First-principles data

1. monoclinic LiCaGaN₂ (space group P2₁/c, no. 14): HSE06 computed least direct gap 3.50 eV, computed band gap with spin-orbit coupling 3.50 eV
2. Sc4PNS2 (space group P2/m): r2SCAN colour CIELAB (L*) 54, colour CIELAB (a*) -2, colour CIELAB (b*) -8, colour CIELAB (C*) 8
3. hexagonal Hf₃ZnC₂ (space group P6₃/mmc, no. 194): r2SCAN mean Bader basin volume (Hf) 13.0 Å³, mean Bader basin volume (Zn) 23.6 Å³, mean Bader basin volume (C) 13.9 Å³
4. Sc4SnC2Te (space group P-6m2): r2SCAN mean Bader charge (Sc) 1.67 e, mean Bader charge (Sn) -1.10 e, mean Bader charge (C) -2.24 e, mean Bader charge (Te) -1.09 e
5. tetragonal CaPdZnGa₂ (space group I4̄m2, no. 119): r2SCAN interband ε2 (3 eV) 6.1, interband ε2 (5 eV) 6.7
6. LaPd3Al2 (space group P6/mmm): r2SCAN formation energy -0.90 eV per atom
7. Sr2NiAuP2 (space group P-6m2): r2SCAN states at Fermi level with spin-orbit coupling 0.29 per eV per atom
8. AgF (space group P-6m2): r2SCAN field gradient Vzz (Ag) -5.23 ×10²¹ V/m², field gradient's asymmetry (Ag) 0.00, field gradient Vzz (F) 4.28 ×10²¹ V/m², field gradient's asymmetry (F) 0.00